Task: estimate the DFT-r2SCAN result for GaN (hexagonal, P63mc) with 2.78% Sn occupancy on the N site (1.2×10²¹ cm⁻³) (periodic dopants in charge state q = 0, undoped lattice parameters from r2SCAN, w/o SOC) (remark: not checked against measurements).
Answer: Sn-projected weight of the conduction-band edge 1.0 % and minority-minus-majority spin splitting of the conduction band minimum (CBM) 0.016 eV